PBEsol gives monoclinic Mg2HfTiP3N [No. 12] a D(E) averaged from about 0.4 eV below to about 0.4 eV above E_F of 0.206 states/eV per atom. WC gives trigonal LaScNi2Sn2 [No. 164] a D(E) averaged from about 0.4 eV below to about 0.4 eV above E_F of 0.636 states/eV per atom. HSE06 predicts that As substituting for P in Nb5Si2P [Fmmm] (1 in 4) has a D(E) averaged from about 0.4 eV below to about 0.4 eV above E_F of 0.416 states/eV per atom. r2SCAN gives a neutral vacant Te site (site 1 of 3) in trigonal Ti2MnTe6 [No. 164] (periodic cell with 36 atoms) a D(E) averaged from about 0.4 eV below to about 0.4 eV above E_F of 0.389 states/eV per atom, a near-E_F spin polarization of 25.39 %, a net spin magnetic moment per cell of 14.26 μB and a max. atomic spin moment m_s of 3.955 μB. r²SCAN+SOC predicts that neutral antisite Pd on the Sr sublattice (20-fold site) in monoclinic SrPd2Zn [No. 12] (periodic cell with 36 atoms) has a D(E) averaged from about 0.4 eV below to about 0.4 eV above E_F of 0.290 states/eV per atom. HSE06 gives monoclinic Mg2Y3Au2AgIn [No. 8] a D(E) averaged from about 0.4 eV below to about 0.4 eV above E_F of 0.549 states/eV per atom. HLE17 predicts that monoclinic TiAg2Cu3Al4 [No. 8] has a D(E) averaged from about 0.4 eV below to about 0.4 eV above E_F of 0.541 states/eV per atom. r2SCAN predicts that substitutional Ta on the Hf site in tetragonal CaHfIr [No. 129] (1-in-8 replacement) has a D(E) averaged from about 0.4 eV below to about 0.4 eV above E_F of 0.852 states/eV per atom. PBEsol gives substitutional Ti on the Al site in trigonal Co2AlSi2 [No. 164] (1-in-6 replacement) a D(E) averaged from about 0.4 eV below to about 0.4 eV above E_F of 0.325 states/eV per atom. LDA gives substitutional Br on the Se site in tetragonal Nb5Se4 [No. 87] (1-in-12 replacement) a D(E) averaged from about 0.4 eV below to about 0.4 eV above E_F of 0.596 states/eV per atom. BEEF-vdW predicts that substitutional Zn on the Au site in tetragonal Sr2Au [No. 140] (1-in-8 replacement) has a D(E) averaged from about 0.4 eV below to about 0.4 eV above E_F of 0.822 states/eV per atom. PBEsol gives substitutional Si on the Ge site in cubic MgPtPdGe [No. 216] (1-in-8 replacement) a D(E) averaged from about 0.4 eV below to about 0.4 eV above E_F of 0.437 states/eV per atom. PBEsol predicts that quaternary Heusler CrFeCoGa [No. 216] has a D(E) averaged from about 0.4 eV below to about 0.4 eV above E_F of 1.001 states/eV per atom, a near-E_F spin polarization of 77.21 % and a max. atomic spin moment m_s of 1.448 μB. vdW-DF-cx gives a neutral Rh-on-Pt antisite in Fe4RhPt [F-43m] (24-atom cell) a D(E) averaged from about 0.4 eV below to about 0.4 eV above E_F of 1.236 states/eV per atom, a near-E_F spin polarization of 25.56 %, a net spin magnetic moment per cell of 41.94 μB and a max. atomic spin moment m_s of 2.306 μB. BEEF-vdW gives hexagonal YIr3B2 [No. 191] a D(E) averaged from about 0.4 eV below to about 0.4 eV above E_F of 0.367 states/eV per atom, a VRH shear modulus G of 130.0 GPa, an aggregate Young's modulus Y (VRH) of 330.6 GPa, an elastic stiffness coefficient c11 of 445.6 GPa, an elastic stiffness coefficient c12 of 127.0 GPa and an elastic stiffness coefficient c13 of 170.4 GPa. HSEsol gives cubic RuPdGa2 [No. 225] a D(E) averaged from about 0.4 eV below to about 0.4 eV above E_F of 0.313 states/eV per atom. LDA gives YNi2Zn3 [P6/mmm] a D(E) averaged from about 0.4 eV below to about 0.4 eV above E_F of 0.599 states/eV per atom. HSE12s predicts that substitutional Au on the Ru site in orthorhombic CaRu2Ga3 [No. 63] (1-in-8 replacement) has a D(E) averaged from about 0.4 eV below to about 0.4 eV above E_F of 0.400 states/eV per atom. r2SCAN predicts that monoclinic Fe3PtNi8 [No. 10] has a D(E) averaged from about 0.4 eV below to about 0.4 eV above E_F of 0.630 states/eV per atom, a near-E_F spin polarization of -56.78 % and a max. atomic spin moment m_s of 3.192 μB. HSE06 gives a neutral vacant Nb site in rhombohedral Nb2Co3Cu [No. 166] (periodic cell with 24 atoms) a D(E) averaged from about 0.4 eV below to about 0.4 eV above E_F of 0.474 states/eV per atom, a near-E_F spin polarization of 5.55 %, a net spin magnetic moment per cell of 24.55 μB and a max. atomic spin moment m_s of 2.086 μB. rev-vdW-DF2 predicts that orthorhombic SrMg4Zn [No. 51] has a D(E) averaged from about 0.4 eV below to about 0.4 eV above E_F of 0.498 states/eV per atom. OFR2 gives cubic TiPdNi4 [No. 216] a D(E) averaged from about 0.4 eV below to about 0.4 eV above E_F of 1.101 states/eV per atom. PBEsol predicts that neutral antisite Pt on the Zr sublattice in tetragonal ZrVPt6 [No. 123] (periodic cell with 32 atoms) has a D(E) averaged from about 0.4 eV below to about 0.4 eV above E_F of 0.835 states/eV per atom, a near-E_F spin polarization of 35.68 %, a net spin magnetic moment per cell of 3.001 μB and a max. atomic spin moment m_s of 1.141 μB. vdW-DF gives monoclinic La2Ir2ZnPd [No. 12] a D(E) averaged from about 0.4 eV below to about 0.4 eV above E_F of 0.551 states/eV per atom.